DFT results

an Rh atom occupying an Ru site in amorphous Ru80P20 (mean value over the sites sampled) was studied in PBEsol on r2SCAN geometries (remark: not checked against measurements; a learned potential made the glass; sites were chosen for an easy hop of the host's atom), where its impurity–vacancy binding energy with a neighboring V_Ru (positive values mean attraction) equals 0.10 eV and its Em into a neighbouring V_Ru equals 0.88 eV. Within r²SCAN, an Na atom occupying an Ru site in amorphous Ru37Ta37N26 (mean value over the sites sampled) (remark: not checked against measurements; a learned potential made the glass; some hops differ from the host atom's; only 2 sites gave a value; sites were chosen for an easy hop of the host's atom) is found to have an impurity–vacancy binding energy with a neighboring V_Ru (positive values mean attraction) of 0.63 eV. an Cu atom occupying an Ru site in amorphous Ru50Ta50 (mean value over the sites sampled) was studied in r²SCAN (remark: not checked against measurements; a learned potential made the glass; only 2 sites gave a value; sites were chosen for an easy hop of the host's atom), where its impurity–vacancy binding energy with a neighboring V_Ru (positive values mean attraction) equals -0.19 eV and its Em into a neighbouring V_Ru equals 0.60 eV.